α-quartz SiO2(0001) with a geminal silanol density of 9.7 nm⁻², C atom (in a molecule with no bond to the surface; bonded to 3 H and C) of intact adsorbed acetic acid, adsorbate coverage of 0.70 per nm²
functional: HSE06 ΔSCF on r2SCAN+rVV10 geometries
remark: not checked against measurements
ΔBE(C 1s) vs. C bonded to 3 H and C in AcOH(g): 0.12 eV

h-boron nitride in P63/mmc, No. 194, carbon-beryllium pair (C_N–Be_B), at the measured lattice, charge 0, spin 1, about C2v symmetry, nucleus: B with 2 N at 1.42 to 1.44 Å and 1 C at 1.50 Å, 1.5 Å from the atom with the most spin, mean of 2 alike
functional: r2SCAN on HSE06 geometries
remark: the ground state is unsure
¹¹B nuclear quadrupole coupling eQV_zz/h: 3.89 MHz
local spin population from Voronoi analysis: 0.038 electrons